Simulation summary

When the gas-phase reaction Sc(OiPr)3 → Sc(OiPr)2 + OiPr is calculated with CCSD(T)//PBE0-D3(BJ) (remark: not checked against measurements), the bond dissociation enthalpy at 298 K is 494.7 kJ mol⁻¹. We ran PBE0-D3(BJ) on the gas-phase reaction TeMe(SiMe3) → TeMe + SiMe3 (remark: spin-orbit coupling is treated only roughly) and found that its bond dissociation enthalpy at 298 K is 271.1 kJ mol⁻¹ and its entropy change of the reaction at 298 K and 1 bar is 158 J/(mol K). When the gas-phase reaction Ru(C4H6)(CO)3 → Ru(C4H6)(CO)2 + CO (C4H6: butadiene) is calculated with ωB97M(2)//PBE0-D3(BJ) (remark: this method missed its lab check), the bond dissociation enthalpy at 298 K is 174.8 kJ mol⁻¹. We ran CCSD(T)//PBE0-D3(BJ) on the gas-phase reaction Li(OMe) → Li + OMe (remark: not checked against measurements) and found that its bond dissociation enthalpy at 298 K is 378.0 kJ mol⁻¹. We ran r2SCAN-D4//PBE0-D3(BJ) on the gas-phase reaction SeH(CF3) → SeH + CF3 and found that its bond dissociation enthalpy at 298 K is 254.2 kJ mol⁻¹. We ran ωB97M-V//PBE0-D3(BJ) on the gas-phase reaction AlMe2(CH2Ph) → AlMe2 + CH2Ph (remark: not checked against measurements) and found that its bond dissociation enthalpy at 298 K is 305.5 kJ mol⁻¹, its Gibbs free energy of reaction at 298 K and 1 bar is 255 kJ mol⁻¹, its Gibbs free energy of reaction at 500 K and 1 bar is 217 kJ mol⁻¹ and its Gibbs free energy of reaction at 700 K and 1 bar is 180 kJ mol⁻¹. When the gas-phase reaction Se(OH)2 → Se(OH) + OH is calculated with ωB97M-V//PBE0-D3(BJ) (remark: not checked against measurements), the bond dissociation enthalpy at 298 K is 284.6 kJ mol⁻¹, the Gibbs free energy of reaction at 298 K and 1 bar is 239 kJ mol⁻¹, the Gibbs free energy of reaction at 500 K and 1 bar is 208 kJ mol⁻¹ and the Gibbs free energy of reaction at 700 K and 1 bar is 178 kJ mol⁻¹. When the gas-phase reaction Pt(guan)2 → Pt(guan) + guan (guan: N,N'-diisopropyl-2-dimethylamidoguanidinato) is calculated with PBE0-D3(BJ) (remark: not checked against measurements), the bond dissociation enthalpy at 298 K is 451.0 kJ mol⁻¹ and the entropy change of the reaction at 298 K and 1 bar is 253 J/(mol K). We ran ωB97M(2)//PBE0-D3(BJ) on the gas-phase reaction Co(allyl)(CO)3 → Co(CO)3 + allyl (remark: not checked against measurements; far from the other functionals) and found that its bond dissociation enthalpy at 298 K is 382.3 kJ mol⁻¹. We ran ωB97M(2)//PBE0-D3(BJ) on the gas-phase reaction AlH2Cl → AlHCl + H (remark: not checked against measurements) and found that its bond dissociation enthalpy at 298 K is 352.7 kJ mol⁻¹. When the gas-phase reaction MnBr(CO)5 → Mn(CO)5 + Br is calculated with r2SCAN-D4//PBE0-D3(BJ), the bond dissociation enthalpy at 298 K is 255.6 kJ mol⁻¹. When the gas-phase reaction SiF3(OAc) → SiF3 + OAc is calculated with PBE0-D3(BJ) (remark: not checked against measurements), the bond dissociation enthalpy at 298 K is 492.7 kJ mol⁻¹ and the entropy change of the reaction at 298 K and 1 bar is 187 J/(mol K). We ran ωB97M-V//PBE0-D3(BJ) on the gas-phase reaction Lu(NEt2)3 → Lu(NEt2)2 + NEt2 (remark: not checked against measurements) and found that its bond dissociation enthalpy at 298 K is 362.8 kJ mol⁻¹, its Gibbs free energy of reaction at 298 K and 1 bar is 302 kJ mol⁻¹, its Gibbs free energy of reaction at 500 K and 1 bar is 259 kJ mol⁻¹ and its Gibbs free energy of reaction at 700 K and 1 bar is 216 kJ mol⁻¹. We ran r2SCAN-D4//PBE0-D3(BJ) on the gas-phase reaction Cu(acac)(C2H4) → Cu(acac) + C2H4 (acac: acetylacetonato) (remark: this method missed its lab check) and found that its bond dissociation enthalpy at 298 K is 195.9 kJ mol⁻¹. When the gas-phase reaction VMeCl3 → VCl3 + Me is calculated with ωB97M(2)//PBE0-D3(BJ), the bond dissociation enthalpy at 298 K is 189.8 kJ mol⁻¹. When the gas-phase reaction GeMe3I → GeMe3 + I is calculated with PBE0-D3(BJ), the bond dissociation enthalpy at 298 K is 305.9 kJ mol⁻¹ and the entropy change of the reaction at 298 K and 1 bar is 136 J/(mol K). When the gas-phase reaction Sr(OEt)2 → Sr(OEt) + OEt is calculated with CCSD(T)//PBE0-D3(BJ) (remark: not checked against measurements), the bond dissociation enthalpy at 298 K is 384.7 kJ mol⁻¹. When the gas-phase reaction SiF3(OSiH3) → SiF2(OSiH3) + F is calculated with CCSD(T)//PBE0-D3(BJ), the bond dissociation enthalpy at 298 K is 689.3 kJ mol⁻¹. When the gas-phase reaction CuCp(CO) → CuCp + CO is calculated with ωB97M(2)//PBE0-D3(BJ) (remark: this method missed its lab check), the bond dissociation enthalpy at 298 K is 225.9 kJ mol⁻¹. When the gas-phase reaction Mo(iPrCp)2H2 → Mo(iPrCp)2H + H is calculated with ωB97M(2)//PBE0-D3(BJ) (remark: not checked against measurements), the bond dissociation enthalpy at 298 K is 291.9 kJ mol⁻¹. When the gas-phase reaction Si(NMe2)3(OSiH3) → Si(NMe2)3 + OSiH3 is calculated with ωB97M(2)//PBE0-D3(BJ) (remark: not checked against measurements), the bond dissociation enthalpy at 298 K is 587.9 kJ mol⁻¹. When the gas-phase reaction Y(hfac)3 → Y(hfac)2 + hfac (hfac: hexafluoroacetylacetonato) is calculated with PBE0-D3(BJ) (remark: not checked against measurements), the bond dissociation enthalpy at 298 K is 458.5 kJ mol⁻¹ and the entropy change of the reaction at 298 K and 1 bar is 213 J/(mol K). We ran PBE0-D3(BJ) on the gas-phase reaction Ti(NMe2)3(OiPr) → Ti(NMe2)2(OiPr) + NMe2 (remark: not checked against measurements) and found that its bond dissociation enthalpy at 298 K is 308.3 kJ mol⁻¹ and its entropy change of the reaction at 298 K and 1 bar is 201 J/(mol K). When the gas-phase reaction Pt(PMe3)2 → Pt(PMe3) + PMe3 is calculated with ωB97M-V//PBE0-D3(BJ) (remark: not checked against measurements), the bond dissociation enthalpy at 298 K is 212.4 kJ mol⁻¹, the Gibbs free energy of reaction at 298 K and 1 bar is 163 kJ mol⁻¹, the Gibbs free energy of reaction at 500 K and 1 bar is 127 kJ mol⁻¹ and the Gibbs free energy of reaction at 700 K and 1 bar is 92 kJ mol⁻¹. We ran r2SCAN-D4//PBE0-D3(BJ) on the gas-phase reaction RhCp(CO)(PEt3) → RhCp(PEt3) + CO (remark: not checked against measurements; a ground state's spin is unsure) and found that its bond dissociation enthalpy at 298 K is 278.2 kJ mol⁻¹. We ran ωB97M(2)//PBE0-D3(BJ) on the gas-phase reaction TiCp2(OEt)2 → TiCp2(OEt) + OEt (remark: not checked against measurements) and found that its bond dissociation enthalpy at 298 K is 297.9 kJ mol⁻¹. When the gas-phase reaction Si(NMe2)3(NEt2) → Si(NMe2)3 + NEt2 is calculated with PBE0-D3(BJ) (remark: not checked against measurements), the bond dissociation enthalpy at 298 K is 385.6 kJ mol⁻¹ and the entropy change of the reaction at 298 K and 1 bar is 228 J/(mol K). We ran r2SCAN-D4//PBE0-D3(BJ) on the gas-phase reaction ReH(CO)5 → Re(CO)5 + H (remark: not checked against measurements) and found that its bond dissociation enthalpy at 298 K is 295.2 kJ mol⁻¹. We ran r2SCAN-D4//PBE0-D3(BJ) on the gas-phase reaction HfCl(OMe)3 → Hf(OMe)3 + Cl (remark: not checked against measurements) and found that its bond dissociation enthalpy at 298 K is 516.1 kJ mol⁻¹. We ran PBE0-D3(BJ) on the gas-phase reaction SeMe → Se + Me and found that its bond dissociation enthalpy at 298 K is 268.3 kJ mol⁻¹ and its entropy change of the reaction at 298 K and 1 bar is 118 J/(mol K). When the gas-phase reaction TiBr(NMe2)3 → Ti(NMe2)3 + Br is calculated with CCSD(T)//PBE0-D3(BJ), the bond dissociation enthalpy at 298 K is 430.6 kJ mol⁻¹. When the gas-phase reaction Ta(SiCl3)Cl4 → TaCl4 + SiCl3 is calculated with ωB97M-V//PBE0-D3(BJ) (remark: not checked against measurements), the bond dissociation enthalpy at 298 K is 182.3 kJ mol⁻¹, the Gibbs free energy of reaction at 298 K and 1 bar is 127 kJ mol⁻¹, the Gibbs free energy of reaction at 500 K and 1 bar is 88 kJ mol⁻¹ and the Gibbs free energy of reaction at 700 K and 1 bar is 49 kJ mol⁻¹.